HSE06+D3 gives monoclinic Li3N2H4Br (C2) a volume per atom of 9.6 Å3/atom.